| Compound | Symmetry | Case | Theory | Volume [Å³ per atom] |
|---|---|---|---|---|
| monoclinic copper germanium sulphide | Cc | +1.5% equibiaxial strain in (001) | HISS | 18.8 |